Computed values

[r²SCAN with independent particles and G0W0's gap, at long wavelengths] AsO2 (Pnma): long-wavelength birefringence in the independent-particle approximation = 0.021, zero-frequency IPA refractive index n(0) = 1.77